First-principles data

Task: estimate the r2SCAN+rVV10 result for rutile TiO2 with 1 Ga for Ti and 1 Ta for Ti in 8 formula units (lowest arrangement found, stress-free, space group Cm, the ideal rutile cell's axes a ≤ b) (remark: not checked against measurements; undoped rutile TiO2 comes out much too soft; includes local shifts around the defects).
Answer: mean polar off-centring of titanium along the a axis 0.020 Å, average b-axis polar displacement of titanium atoms 0.020 Å and polar displacement parallel to c averaged over titanium sites 0.029 Å

Q: What does r2SCAN+rVV10 give for (Sc, F) co-doped anatase TiO2 (1 Sc_Ti + 1 F_O in 16 f.u.) (stress-free Pmm2 phase, lowest-energy configuration sampled, parent anatase axes ordered a ≤ b) (remark: not checked against measurements; includes local shifts around the defects)?
A: The mean polar off-centring of titanium along the a axis is 0.000 Å, the average b-axis polar displacement of titanium atoms is 0.000 Å, the polar displacement parallel to c averaged over titanium sites is 0.012 Å and the point-charge polarization with formal ionic charges is 1.6 μC cm⁻².

Q: What does r2SCAN+rVV10 give for TiO2 (anatase, 8 f.u.) with Ti partially replaced by 1 Sc and 1 Sb (lowest in energy of the configurations sampled, Cm structure relaxed to zero stress, undistorted anatase axes a ≤ b) (remark: not checked against measurements; includes local shifts around the defects)?
A: The mean polar off-centring of titanium along the a axis is 0.000 Å, the average b-axis polar displacement of titanium atoms is 0.002 Å and the polar displacement parallel to c averaged over titanium sites is 0.010 Å.

Q: What does LDA give for perovskite-phase SrTiO3 with 2 indium substituted for titanium and 1 oxygen vacancy for every 4 formula units (minimum-energy configuration among those sampled, fully optimized, Cm symmetry, a ≤ b ≤ c in pseudocubic notation) (remark: not checked against measurements; omits the quantum motion that keeps real SrTiO3 non-polar; includes local shifts around the defects)?
A: The mean polar off-centring of titanium along the a axis is 0.000 Å, the average b-axis polar displacement of titanium atoms is 0.187 Å, the polar displacement parallel to c averaged over titanium sites is 0.108 Å and the point-charge polarization with formal ionic charges is 23.0 μC cm⁻².

Q: What does r2SCAN+rVV10 give for rutile TiO2 with 2 Al for Ti and 1 O vacancy in 16 formula units (lowest arrangement found, (101) film at +1% biaxial strain, space group P1, the ideal rutile cell's axes) (remark: not checked against measurements; the rutile cell can't hold a distortion that may lower it; for one orientation of the dopants; undoped rutile TiO2 comes out much too soft; includes local shifts around the defects)?
A: The mean polar off-centring of titanium along the a axis is 0.029 Å, the average b-axis polar displacement of titanium atoms is 0.031 Å and the polar displacement parallel to c averaged over titanium sites is 0.022 Å.

Task: estimate the PBEsol result for rutile TiO2 with 1 Ti replaced by Be and 1 oxygen vacancy in a supercell of 12 formula units (stress-free P1 cell, most stable atomic arrangement found, axes from the ideal rutile unit cell (a ≤ b)) (remark: not checked against measurements; undoped rutile TiO2 comes out much too soft; includes local shifts around the defects).
Answer: mean polar off-centring of titanium along the a axis 0.006 Å, average b-axis polar displacement of titanium atoms 0.001 Å and polar displacement parallel to c averaged over titanium sites 0.068 Å

Task: estimate the LDA result for Ti-site co-substituted CaTiO3 perovskite (1 Ga + 1 Nb, 8-f.u. cell) (lowest-energy configuration found, zero stress, space group P1, pseudocubic axes with a ≤ b ≤ c) (remark: not checked against measurements; functionals disagree on how polar it is; includes local shifts around the defects).
Answer: mean polar off-centring of titanium along the a axis 0.004 Å, average b-axis polar displacement of titanium atoms 0.001 Å and polar displacement parallel to c averaged over titanium sites 0.011 Å

Task: estimate the r2SCAN+rVV10 result for perovskite CaTiO3 with 4 Y for Ca and 4 Al for Ti in 8 formula units (one quasi-random cell, stress-free, space group P1, pseudocubic axes a ≤ b ≤ c) (remark: not checked against measurements; the perovskite cell's tilts and polarity may come from its cation order; includes local shifts around the defects).
Answer: mean polar off-centring of titanium along the a axis 0.012 Å, average b-axis polar displacement of titanium atoms 0.019 Å and polar displacement parallel to c averaged over titanium sites 0.010 Å

Q: What does LDA give for perovskite SrTiO3 with 1 Ga for Ti and 1 Nb for Ti in 8 formula units (lowest arrangement found, stress-free, space group P1, pseudocubic axes a ≤ b ≤ c) (remark: not checked against measurements; omits the quantum motion that keeps real SrTiO3 non-polar; includes local shifts around the defects)?
A: The mean polar off-centring of titanium along the a axis is 0.023 Å, the average b-axis polar displacement of titanium atoms is 0.021 Å and the polar displacement parallel to c averaged over titanium sites is 0.003 Å.

Q: What does LDA give for perovskite-type SrTiO3 in which barium replaces 1 of the strontium atoms in 4 formula units ((001) film clamped to the lattice of LaNiO3, space group Cmm2, pseudocubic axes a ≤ b) (remark: not checked against measurements; for one orientation of the dopants; omits the quantum motion that keeps real SrTiO3 non-polar; includes local shifts around the defects)?
A: The mean polar off-centring of titanium along the a axis is 0.000 Å, the average b-axis polar displacement of titanium atoms is 0.000 Å and the polar displacement parallel to c averaged over titanium sites is 0.154 Å.

Q: What does r2SCAN+rVV10 give for perovskite-type SrTiO3 in which hafnium replaces 3 of the titanium atoms in 8 formula units (single SQS, zero stress, space group P1, pseudocubic axes with a ≤ b ≤ c) (remark: not checked against measurements; omits the quantum motion that keeps real SrTiO3 non-polar; includes local shifts around the defects)?
A: The mean polar off-centring of titanium along the a axis is 0.068 Å, the average b-axis polar displacement of titanium atoms is 0.068 Å and the polar displacement parallel to c averaged over titanium sites is 0.041 Å.

Q: What does PBEsol give for TiO2 (anatase) with mixed substitutional and interstitial Mg doping (1 in place of Ti and 1 interstitial per 16 f.u.) (stress-free Pmm2 phase, lowest-energy configuration sampled, parent anatase axes ordered a ≤ b) (remark: not checked against measurements; includes local shifts around the defects)?
A: The mean polar off-centring of titanium along the a axis is 0.000 Å, the average b-axis polar displacement of titanium atoms is 0.000 Å and the polar displacement parallel to c averaged over titanium sites is 0.004 Å.

Task: estimate the PBEsol result for SrTiO3 crystallized in a perovskite lattice ((111) film at +2% biaxial strain, space group Cc, pseudocubic axes a ≤ b ≤ c) (remark: not checked against measurements; functionals give different space groups; omits the quantum motion that keeps real SrTiO3 non-polar).
Answer: mean polar off-centring of titanium along the a axis 0.100 Å, average b-axis polar displacement of titanium atoms 0.080 Å and polar displacement parallel to c averaged over titanium sites 0.081 Å

Task: estimate the LDA result for rutile TiO2 with 2 Ti replaced by Y and 1 oxygen vacancy in a supercell of 8 formula units (lowest-energy configuration found, (001) film under -2% biaxial strain, space group C2, ideal rutile axes with a ≤ b) (remark: not checked against measurements; its symmetry isn't settled; undoped rutile TiO2 comes out much too soft; includes local shifts around the defects).
Answer: mean polar off-centring of titanium along the a axis 0.076 Å, average b-axis polar displacement of titanium atoms 0.076 Å and polar displacement parallel to c averaged over titanium sites 0.000 Å

Task: estimate the r2SCAN+rVV10 result for perovskite-type SrTiO3 in which hafnium replaces 1 of the titanium atoms in 4 formula units ((001) film commensurately strained to SrRuO3, P4 symmetry, pseudocubic coordinates with a ≤ b) (remark: not checked against measurements; functionals give different space groups; for one orientation of the dopants; omits the quantum motion that keeps real SrTiO3 non-polar; includes local shifts around the defects).
Answer: mean polar off-centring of titanium along the a axis 0.000 Å, average b-axis polar displacement of titanium atoms 0.000 Å and polar displacement parallel to c averaged over titanium sites 0.085 Å

Task: estimate the LDA result for a perovskite cell of 4 SrTiO3 units with co-substitution of 1 Sr by La and 1 Ti by Al (lowest arrangement found, (111) film at -2% biaxial strain, space group P1, pseudocubic axes a ≤ b ≤ c) (remark: not checked against measurements; for one orientation of the dopants; omits the quantum motion that keeps real SrTiO3 non-polar; includes local shifts around the defects).
Answer: mean polar off-centring of titanium along the a axis 0.005 Å, average b-axis polar displacement of titanium atoms 0.004 Å and polar displacement parallel to c averaged over titanium sites 0.005 Å